* pristine copper (111) substrate, surface Cu atom (bonded to H and 9 Cu; level with the adsorbate-free surface's top heavy atom; one of 3 alike) beside the adsorbed product of the step EtSH → SEt* + H* (EtSH dissociates at a bond to H), coverage 1.14 per nm²: r2SCAN on r2SCAN+rVV10 geometries (remark: the product may have lower forms) Bader charge of Cu (ground state) 0.07 e, Bader charge of Cu (with the core hole, counting its charge) 0.56 e, range of the initial-state Cu 2p3/2 shifts over the like atoms (highest less lowest) 0.11 eV